Simulation summary

crystal	space group	case	method	remark	result
Rh2P	Fm-3m	after r2SCAN structural relaxation	PBEsol + Boltzmann transport with a constant mean free path	the same calculation in r2SCAN missed its lab check	low-field Hall coefficient R0 at T = 295 K 2.45 ×10⁻¹⁰ m³/C
initially bare Rh(100), after adsorbing 0.9 O per nm²	-	reaction H2O(g) → O(surface) + H2(g), 1.15 nm² cell	r2SCAN+rVV10	this method missed its lab check; its electronic state is in doubt	mean ΔE_rxn from zero up to this coverage 0.16 eV
rutile SnO2	P42/mnm	N substitutional on O (N_O), charge -1, atom: O with 3 Sn at 2.01 to 2.10 Å, 2.7 Å from the defect	r2SCAN ΔSCF	such values missed their lab check	O 1s binding energy shift with respect to the pristine bulk -0.76 eV; O 1s BE shift due to initial-state effects, relative to the perfect lattice -0.73 eV; ΔEB(O 1s) due to final-state effects (vs. the pristine host) -0.03 eV
Pca21-phase HfO2 doped with 6.25% La and 6.25% Y (cation-site basis) and containing 3.12% compensating O vacancies (O-site basis)	-	σ = 0, single SQS configuration, Hf28La2Y2O62	r2SCAN+rVV10	-	cell volume divided by the number of cation sites 34.17 Å3; mean polar displacement of the anions from their fluorite sites 0.227 angstrom
isolated Ag adatom on an unsupported hBN monolayer	-	-	dielectric-dependent range-separated hybrid r2SCAN	the electrons may not be bound; the conduction band edge is a weakly bound state; such values missed their lab check	(0/−) defect level below the bottom of the conduction band 1.61 eV
AlN(0001), with NH2 on three in four of the top Al atoms and NH3 on the rest, carrying the product of Mo(CO)6 → Mo(CO)5* + CO	-	H2 adsorbed, simulation cell cross-section 1.00 nm²	transition-state theory on optB88-vdW//r2SCAN+rVV10	not checked against measurements; the polar slab has an unscreened field	Arrhenius parameter Ea of molecular desorption at 250 °C 0.02 eV; log10 k_des (k_des in s⁻¹) for desorption of the intact molecule at 150 °C 11.5; log10 k_des (k_des in s⁻¹) for desorption of the intact molecule at 250 °C 11.6; log10 k_des (k_des in s⁻¹) for desorption of the intact molecule at 350 °C 11.6; log10 k_des (k_des in s⁻¹) for desorption of the intact molecule at 450 °C 11.6
TiAlN2	I41/amd	O trapped at a vacancy of Al, O next to 2 Al and 3 Ti and 1 N, host N displaced off the lattice sites, including the vacancy's formation, O taken from O2 gas, removed Al referred to the pure element	r2SCAN+rVV10 on rescaled r2SCAN geometries	not checked against measurements; a site further from the vacancy may bind it more	E_sol (no ZPE) 1.68 eV; solution energy including r2SCAN zero-point energy 1.73 eV
O vacancy near the amorphous HfO2/amorphous InGa3Zn2O8 interface	-	2.5 Å into the amorphous InGa3Zn2O8 from interface 1, total charge +2, reaction: H in the O vacancy + H on a nearby anion → the vacancy + H2	HISS	one path at one site in one model; not checked against measurements	forward energy barrier 0.70 eV; reverse reaction barrier 0.21 eV; reaction energy ΔEr (EFS − EIS) 0.49 eV